{"formula": "tetragonal Y4SiS3", "sg": "I4/mmm, #139", "xc": "r2SCAN meta-GGA", "g(EF) [per eV per atom]": 0.31}
{"formula": "monoclinic La2IrSi2 (lanthanum iridium silicide)", "sg": "C2/m, #12", "xc": "r2SCAN meta-GGA", "g(EF) [per eV per atom]": 0.75}
{"formula": "Mo4Fe2C", "sg": "Fd-3m", "xc": "r2SCAN meta-GGA", "g(EF) [per eV per atom]": 0.66}
{"formula": "rhombohedral Gd3BiRh4O14 (gadolinium bismuth rhodium oxide)", "sg": "R-3m, #166", "xc": "r2SCAN meta-GGA", "g(EF) [per eV per atom]": 0.20}
{"formula": "Ti3GeN", "sg": "Cmcm", "xc": "r2SCAN meta-GGA", "g(EF) [per eV per atom]": 0.47}
{"formula": "CrTi2S6", "sg": "C2/m", "xc": "r2SCAN+rVV10", "g(EF) [per eV per atom]": 0.27}
{"formula": "hexagonal NdZnTl intermetallic", "sg": "P6_3/mmc, #194", "xc": "r2SCAN meta-GGA", "g(EF) [per eV per atom]": 0.40}
{"formula": "monoclinic Ti3NbN (titanium niobium nitride)", "sg": "C2/m, #12", "xc": "r2SCAN meta-GGA", "g(EF) [per eV per atom]": 0.96}